Calculated properties

At the HSE06 level, Rb$_2$NiO$_2$ (rubidium nickel oxide) (No. 139) shows a theoretical least direct gap of 4.07 eV and a theoretical band gap with spin-orbit coupling of 4.05 eV. According to HSE06, Ac$_3$UO$_7$ (actinium uranium oxide) (No. 63) has a net moment of 0.09 μB/atom. At the r²SCAN level, V-phase Nb$_4$Ni$_4$Si$_7$ shows a density of 6.80 g/cm³, an energy above competing phases of -9 meV/atom, a cohesive energy of 5.79 eV/atom and a states at Fermi level of 0.43 per eV per atom. According to r²SCAN, the (100) surface of Hf$_3$TiC$_4$ (hafnium titanium carbide) (No. 221) has an adsorption energy of whole CH4 in r2SCAN of -0.14 eV. According to r²SCANh, AgGaSeS (No. 9) has an energy of formation of -0.63 eV/atom. According to r²SCAN+rVV10, vacancy-ordered double perovskite K$_2$TiCl$_6$ has a shear modulus of 11 GPa and a Young's modulus of 27 GPa. At the r²SCAN+rVV10 level, TiAs (P63/mmc) shows a density of 5.95 g/cm³, an energy above competing phases of -148 meV/atom, a cohesive energy of 5.07 eV/atom and a states at Fermi level of 0.46 per eV per atom. At the HSE06 level, CsY$_3$Cu$_2$Te$_6$ (cesium yttrium copper telluride) (No. 12) shows a theoretical least direct gap of 1.38 eV, a theoretical band gap with spin-orbit coupling of 0.93 eV, a density of 5.38 g/cm³ and an energy above competing phases of 0 meV/atom. At the r²SCAN level, AgRh$_2$S$_4$ (silver rhodium sulfide) (No. 227) shows a shear modulus of 17 GPa and a Young's modulus of 49 GPa. According to r²SCAN, the (112) surface of ZrMoMn intermetallic (No. 63) has a surface energy of 2.36 J/m2. According to r²SCAN, Ag$_2$HgSnTeSe$_3$ (No. 8) has a bulk modulus of 44 GPa. According to r²SCAN, Sr$_2$Sc$_2$O$_5$ (strontium scandium oxide) (No. 55) has a volume of 14.3 Å³/atom. At the HSE06 level, Cs$_2$SmF$_5$ (cesium samarium fluoride) (No. 62) (remark: 4f levels left out) shows a theoretical least direct gap of 8.64 eV. At the HSE06+D3 level, AgCuIn2Te4 (I-4) shows a net moment of 0.00 μB/atom. At the r²SCAN+U+rVV10 level, NaGdW2O8 (I-4) shows a shear modulus of 35 GPa and a Young's modulus of 92 GPa. At the r²SCAN level, the (100) surface of CoOs intermetallic (No. 51) shows a work function of 5.26 eV.